PET-OMat-S (machine-learned potential) predicts that Mo3 N4 Ti1 in P-6m2 (+1.5% biaxial strain in (0001), no Poisson relaxation) has an energy relative to the unstrained cell of 9.892 meV/atom and a mean in-plane stress, positive in tension of 10.12 GPa.

PET-OMat-S (machine-learned potential) gives CdZnSeTe in P3m1 (+3% biaxial strain in the (10-10) plane, other dimensions held) an energy relative to the unstrained cell of 15.64 meV/atom and a mean in-plane stress, positive in tension of 2.616 GPa.

MACE-MPA-0 (machine-learned potential) predicts that cerussite (PbCO3) ((001) plane strained biaxially by -1%) has an energy relative to the unstrained cell of 0.628 meV/atom and a mean in-plane stress, positive in tension of -0.726 GPa.

PET-MAD-S 1.6 (machine-learned potential) predicts that Ag3 Sb1 in P-6m2 (+2% biaxial strain in (0001), no Poisson relaxation) has an energy relative to the unstrained cell of 8.058 meV/atom and a mean in-plane stress, positive in tension of 3.068 GPa.